RaCuO2 (space group Cmcm, No. 63)
functional: r2SCAN shifted to the HSE06 gap
refractive index at long wavelengths: 2.24
electronic permittivity: 5.03
refractive index at 589 nm: 2.45
birefringence at long wavelengths: 0.867
birefringence at 589 nm: 1.260
onset of direct absorption at 1 per μm: 3.14 eV

C18H12O6Si (space group P-1)
functional: r2SCAN+rVV10 shifted to the HSE06 gap
refractive index at long wavelengths: 1.80
electronic permittivity: 3.25
refractive index at 589 nm: 1.87
birefringence at long wavelengths: 0.281
birefringence at 589 nm: 0.321
Abbe number: 17

PrNd4N5 (space group I4, No. 79)
functional: r2SCAN shifted to the HSE06 gap
refractive index at long wavelengths: 3.43
electronic permittivity: 11.8
refractive index at 589 nm: 2.88
birefringence at long wavelengths: 0.453
birefringence at 589 nm: 0.193
onset of direct absorption at 1 per μm: 0.71 eV

Pd2S3 (space group Pmmn, No. 59)
functional: r2SCAN+rVV10 shifted to the HSE06 gap
refractive index at long wavelengths: 3.12
electronic permittivity: 9.74
refractive index at 589 nm: 4.32
birefringence at long wavelengths: 0.530
birefringence at 589 nm: 1.751
onset of direct absorption at 1 per μm: 1.91 eV

TlFeBr4 (space group I41/amd)
functional: r2SCAN+U+rVV10 shifted to the HSE06 gap
refractive index at long wavelengths: 1.98
electronic permittivity: 3.92
refractive index at 589 nm: 2.13
birefringence at long wavelengths: 0.071
birefringence at 589 nm: 0.103
Abbe number: 5.9

Ca2BiSbO6 (space group R3, No. 146)
functional: r2SCAN shifted to the HSE06 gap
refractive index at long wavelengths: 2.07
electronic permittivity: 4.28
refractive index at 589 nm: 2.14
birefringence at long wavelengths: 0.026
birefringence at 589 nm: 0.022
Abbe number: 20

LiScP2O7 (lithium scandium diphosphate) (space group P21, No. 4)
functional: r2SCAN shifted to the HSE06 gap
refractive index at long wavelengths: 1.60
electronic permittivity: 2.57
refractive index at 589 nm: 1.62
birefringence at long wavelengths: 0.022
birefringence at 589 nm: 0.023
Abbe number: 66

Ag2Ta2(P2O7)3 (space group P63/m, No. 176)
functional: r2SCAN shifted to the HSE06 gap
refractive index at long wavelengths: 1.69
electronic permittivity: 2.87
refractive index at 589 nm: 1.73
birefringence at long wavelengths: 0.035
birefringence at 589 nm: 0.042
Abbe number: 26